Computed values

Formula & Space group & Theory & Remark & net magnetic moment μ [Bohr magnetons per atom] \\
\hline
Er$_2$Ni$_2$Sn & P4/mbm & DFT-r2SCAN & 4f moments left out & 0.00 \\
Ca5Al2Bi6 & Pbam & r2SCAN+rVV10 & - & 0.00 \\